r2SCAN+rVV10 gives CdSn2O2BrCl (Cm) a conduction-band mass along the layers of 0.41 m0, an electron DOS effective mass of 0.81 m0, a Nc at room temperature of 1.8e+19 cm^-3, a gap to the next-higher conduction band of 0.36 eV, a mh* of 1.4 m0 and an in-plane effective mass of holes of 1.4 m0.
r2SCAN+rVV10 predicts that TlAu3O6 (C2/m) has a conduction-band mass along the layers of 1.2 m0, an electron DOS effective mass of 1.8 m0, a Nc at room temperature of 5.9e+19 cm^-3, a gap to the next-higher conduction band of 0.99 eV, a mh* of 1.3 m0 and an in-plane effective mass of holes of 1.4 m0.
r2SCAN+rVV10 predicts that ScSe2Br2 (P-1) has a conduction-band mass along the layers of 4.8 m0, an electron DOS effective mass of 5.3 m0, a Nc at room temperature of 3e+20 cm^-3, a gap to the next-higher conduction band of 1.07 eV, a mh* of 4.9 m0 and an in-plane effective mass of holes of 7.1 m0.
r2SCAN+rVV10 predicts that GeTe (Pnma) has a conduction-band mass along the layers of 1.4 m0, an electron DOS effective mass of 0.79 m0, a Nc at room temperature of 1.8e+19 cm^-3, a gap to the next-higher conduction band of 1.21 eV, a mh* of 0.25 m0 and an in-plane effective mass of holes of 0.18 m0. In the lab, GeTe (R3m) shows a hole mass of 0.3 m_e (2e+20 carriers per cm³, density-of-states).
r2SCAN+rVV10 predicts that C20H12FeN8Pd (P-1) has a conduction-band mass along the layers of 25 m0, an electron DOS effective mass of 16 m0, a Nc at room temperature of 1.6e+21 cm^-3, a gap to the next-higher conduction band of 0.31 eV, a mh* of 4.0 m0 and an in-plane effective mass of holes of 2.7 m0.
r2SCAN+rVV10 predicts that LiAgBr4 (C2/c) has a conduction-band mass along the layers of 1.6 m0, an electron DOS effective mass of 6.5 m0, a Nc at room temperature of 4.2e+20 cm^-3, a gap to the next-higher conduction band of 0.00 eV, a mh* of 1.5 m0 and an in-plane effective mass of holes of 1.8 m0.
r2SCAN+rVV10 predicts that AgH3F6 (P-1) has a conduction-band mass along the layers of 2.4 m0, an electron DOS effective mass of 6.8 m0, a Nc at room temperature of 4.4e+20 cm^-3, a gap to the next-higher conduction band of 0.89 eV, a mh* of 4.5 m0 and an in-plane effective mass of holes of 3.0 m0.
r2SCAN+rVV10 gives CrSbS3 (P2_1/m) a conduction-band mass along the layers of 0.69 m0, an electron DOS effective mass of 0.99 m0, a Nc at room temperature of 2.5e+19 cm^-3, a ΔE to next CB (same spin) of 0.01 eV, an energy distance to the bottom of the conduction band of opposite spin of 0.44 eV and a mh* of 0.91 m0.
r2SCAN+rVV10 predicts that ordered Sn0.5Ge0.5Te (Pnma) has a conduction-band mass along the layers of 0.57 m0, an electron DOS effective mass of 0.75 m0, a Nc at room temperature of 1.6e+19 cm^-3, a gap to the next-higher conduction band of 0.33 eV, a mh* of 0.59 m0 and an in-plane effective mass of holes of 0.76 m0.
r2SCAN+U+rVV10 predicts that Co3CrO8 (C2/m) has a conduction-band mass along the layers of 2.5 m0, an electron DOS effective mass of 4.6 m0, a Nc at room temperature of 2.5e+20 cm^-3, a ΔE to next CB (same spin) of 0.57 eV, an energy distance to the bottom of the conduction band of opposite spin of 0.57 eV and a mh* of 2.3 m0.
r2SCAN+rVV10 gives PbNpBr6 (C2/m) a conduction-band mass along the layers of 1.2 m0, an electron DOS effective mass of 3.2 m0, a Nc at room temperature of 1.5e+20 cm^-3, a ΔE to next CB (same spin) of 0.12 eV, an energy distance to the bottom of the conduction band of opposite spin of 0.79 eV and a mh* of 1.6 m0.
r2SCAN+rVV10 gives AlOF (Pmmn) a conduction-band mass along the layers of 0.48 m0, an electron DOS effective mass of 0.48 m0, a Nc at room temperature of 8.4e+18 cm^-3, a gap to the next-higher conduction band of 3.52 eV, a mh* of 1.3 m0 and an in-plane effective mass of holes of 0.85 m0.
r2SCAN+rVV10 predicts that ZrTe5 (Cm) has a conduction-band mass along the layers of 0.13 m0, an electron DOS effective mass of 0.26 m0, a Nc at room temperature of 3.3e+18 cm^-3, a gap to the next-higher conduction band of 0.42 eV, a mh* of 0.35 m0 and an in-plane effective mass of holes of 0.23 m0.
r2SCAN+rVV10 predicts that C22H26CdN4O6 (C2) has a conduction-band mass along the layers of 1.7 m0, an electron DOS effective mass of 3.5 m0, a Nc at room temperature of 1.6e+20 cm^-3, a gap to the next-higher conduction band of 0.19 eV, a mh* of 7.9 m0 and an in-plane effective mass of holes of 5.3 m0.
r2SCAN+rVV10 predicts that PtTe2F (C2/m) has a conduction-band mass along the layers of 0.20 m0, an electron DOS effective mass of 1.1 m0, a Nc at room temperature of 3e+19 cm^-3, a gap to the next-higher conduction band of 0.92 eV, a mh* of 0.48 m0 and an in-plane effective mass of holes of 0.50 m0.
r2SCAN+rVV10 gives Cu(H2PO2)2 (Pbca) a conduction-band mass along the layers of 12 m0, an electron DOS effective mass of 17 m0, a Nc at room temperature of 1.8e+21 cm^-3, a ΔE to next CB (same spin) of 0.00 eV, a mh* of 8.2 m0 and an in-plane effective mass of holes of 5.5 m0.